{"compound": "cubic AlSb (110)", "space_group": "F4̄3m, no. 216", "system": "10.9 Å thick film", "method": "WC", "remark": "doubtful: it includes the strain energy of another functional's geometry", "surface formation energy [J m-2]": 0.64}
{"compound": "monoclinic TiW₄", "space_group": "C2/m, no. 12", "method": "PBEsol", "unit-cell parameter a [Å]": 12.92, "lattice constant b [Å]": 4.443, "unit-cell edge length c [Å]": 2.746, "crystallographic density D_x [g/cc]": 16.67, "average distance from each atom to its closest neighbor [Å]": 2.706, "lattice angle β of the conventional cell [°]": 98.20}
{"compound": "monoclinic TiSnSe₄", "space_group": "P2/m, no. 10", "method": "LDA", "D(E) averaged from about 0.2 eV below to about 0.2 eV above E_F [states/eV per atom]": 0.312, "Hill shear modulus [GPa]": 18.54, "VRH-averaged elastic modulus E [GPa]": 48.39}
{"compound": "rock-salt AgCl (110)", "system": "11.9 Å thick film", "method": "r2SCAN", "calculated direct band gap [eV]": 1.534, "measured": "bulk AgCl (Fm-3m): smallest direct gap 5.15 eV"}
{"compound": "FeCoPtNi", "space_group": "P4mm", "method": "EAM (force field)", "volume per atom [A^3/atom]": 11.8}
{"compound": "orthorhombic ordered W₀.₅Mo₀.₅Te₂", "space_group": "Pmn2₁, no. 31", "system": "two-dimensional (2D) nanosheet, 4L", "method": "r²SCAN+rVV10", "density of states at the Fermi level [states/eV per atom]": 0.160}
{"compound": "trigonal ZrTe₂O₈", "space_group": "P3̄m1, no. 164", "method": "PBE+D3(BJ)", "frequency of the highest optical mode at Γ in the computed cell [cm-1]": 939.7}
{"compound": "Ga7AlAs8", "space_group": "Cm", "system": "neutral Ga vacancy (site 1 of 5), 32-atom cell, from the pure elements", "method": "PBE", "formation enthalpy [eV]": 3.12}
{"compound": "rhombohedral Pb₃CdSSe₃", "space_group": "R3m, no. 160", "system": "neutral antisite Pb on the S sublattice, 32 atoms/cell", "method": "r2SCAN", "mean radial shift ⟨Δr⟩ of the defect's first neighbours (negative if inward) [Å]": 0.086, "max. displacement of host atoms [Å]": 0.143}
{"compound": "CsTlClI", "space_group": "P4mm", "system": "(110) surface, 7.0 Å film", "method": "PBE", "average distance from each atom to its closest neighbor [Å]": 3.149, "slab thickness between the outermost nuclei [Å]": 3.541, "shortest nearest-neighbor distance [Å]": 2.922}
{"compound": "orthorhombic ordered Hf₀.₅Ti₀.₅Si (010)", "space_group": "Pmc2₁, no. 26", "system": "15.3 Å thick film", "method": "PBEsol", "work function [eV]": 3.98}
{"compound": "SnGeBi4Te8", "space_group": "C2/m", "method": "HSE06", "calculated E_gap [eV]": 0.77}
{"compound": "rhombohedral MoSe₂", "system": "two-dimensional (2D) nanosheet, 1 layer thick", "method": "rVV10", "conduction-band effective mass [m₀]": 0.56}
{"compound": "Cu2S", "space_group": "P43212", "system": "(001) surface, 7.8 Å film", "method": "PBEsol+D3(BJ)", "remark": "doubtful: it includes the strain energy of another functional's geometry", "surface formation energy [J m-2]": 1.14}
{"compound": "HfTiC2", "space_group": "R-3m", "method": "PBEsol", "D(E) averaged from about 0.4 eV below to about 0.4 eV above E_F [states/eV per atom]": 0.159}
{"compound": "NaLiAl2Si4O12", "space_group": "C2", "method": "PBEsol", "remark": "doubtful", "directionally averaged hole effective mass (harmonic mean) [m₀]": 3.247}
{"compound": "orthorhombic TaTi₃Si₃Ge", "space_group": "Pmm2, no. 25", "system": "neutral antisite Si on the Ti sublattice (site 3 of 3), 32 atoms/cell", "method": "PBEsol", "D(E) averaged from about 0.4 eV below to about 0.4 eV above E_F [states/eV per atom]": 0.568}
{"compound": "Ru2FeSn", "space_group": "Fm-3m", "system": "(110) surface, 4.3 Å film", "method": "PBEsol", "D(E) averaged from about 0.2 eV below to about 0.2 eV above E_F [states/eV per atom]": 1.431, "spin polarization near the Fermi level [%]": 18.05, "largest single-site spin moment (m_max) [Bohr magnetons]": 2.539}
{"compound": "orthorhombic Ti₄VN₅ (001)", "space_group": "Immm, no. 71", "system": "22.2 Å thick film", "method": "LDA", "D(E) averaged from about 0.2 eV below to about 0.2 eV above E_F [states/eV per atom]": 0.507}
{"compound": "monoclinic Fe₄Co (100)", "space_group": "C2/m, no. 12", "system": "10.4 Å thick film", "method": "PBE", "remark": "doubtful: it includes the strain energy of another functional's geometry", "surface formation energy [J m-2]": 3.13}
{"compound": "hexagonal NaBeAs (112̄0)", "space_group": "P6₃/mmc, no. 194", "system": "7.6 Å thick film", "method": "PBEsol", "calculated E_gap [eV]": 1.59}
{"compound": "orthorhombic ordered Sn₀.₅Si₀.₅O₂ (010)", "space_group": "Cmmm, no. 65", "system": "9.8 Å thick film", "method": "PBE", "surface formation energy [J m-2]": 1.15}
{"compound": "Ge3Si3N8", "space_group": "R3", "system": "neutral N vacancy (next to 3 Si), 28-atom cell", "method": "HSE06", "calculated largest E_g near the Fermi energy [eV]": 2.182, "calculated electronic gap between occupied and empty levels [eV]": 0.000, "total spin magnetic moment of the cell [Bohr magnetons]": 1, "largest single-site spin moment (m_max) [Bohr magnetons]": 0.099}
{"compound": "tetragonal GaNO₄ (100)", "space_group": "I4̄, no. 82", "system": "4.5 Å thick film", "method": "PBE", "E_vac − E_CBM [eV]": 4.20}
{"compound": "3R-WS₂", "system": "two-dimensional (2D) nanosheet, 1 layer thick", "method": "rev-vdW-DF2", "average distance from each atom to its closest neighbor [Å]": 2.415, "thickness excluding van der Waals radii [Å]": 3.154, "unit-cell parameter a [Å]": 3.168}
{"compound": "Cd3Hg2Se5", "space_group": "I-4m2", "system": "(100) surface, 8.7 Å film", "method": "PET-OMAD-S (machine-learned potential)", "surface formation energy [J m-2]": 0.26}
{"compound": "W₂ReMoO₈", "system": "two-dimensional (2D) nanosheet", "method": "PBE", "remark": "doubtful", "D(E) averaged from about 0.4 eV below to about 0.4 eV above E_F [states/eV per atom]": 0.275}
{"compound": "orthorhombic ordered Mg₀.₅Zn₀.₅O (010)", "space_group": "Pmc2₁, no. 26", "system": "5.6 Å thick film", "method": "r2SCAN", "average distance from each atom to its closest neighbor [Å]": 1.886, "slab thickness between the outermost nuclei [Å]": 3.702, "shortest nearest-neighbor distance [Å]": 1.878}
{"compound": "orthorhombic YIrAl", "space_group": "Imma, no. 74", "system": "Zn substitutional on Al, Zn doping level: 8.33%", "method": "PBEsol", "unit-cell parameter a [Å]": 5.282, "lattice constant b [Å]": 5.620, "unit-cell edge length c [Å]": 7.222, "average bond length at the dopant site (6 nearest neighbors) [Å]": 2.655, "ΔV_atom/V_atom [%]": -0.184}
{"compound": "monoclinic ordered Ge₀.₅Si₀.₅O₂ (001)", "space_group": "P2₁/c, no. 14", "system": "9.4 Å thick film", "method": "PBE+D3", "remark": "doubtful: it includes the strain energy of another functional's geometry", "surface formation energy [J m-2]": 1.69}
{"compound": "tetragonal LaPt₂GeSi", "space_group": "P4/nmm, no. 129", "system": "Ir substitutional on Pt (4-fold site), Ir doping level: 12.5%", "method": "PBE", "unit-cell parameter a [Å]": 4.312, "unit-cell edge length c [Å]": 10.21, "average bond length at the dopant site (4 nearest neighbors) [Å]": 2.544, "ΔV_atom/V_atom [%]": -0.778}
{"compound": "Mo2Se3Te", "space_group": "P3m1", "system": "neutral H interstitial, 24-atom cell", "method": "PBE+D3(BJ)", "max. displacement of host atoms [Å]": 0.041}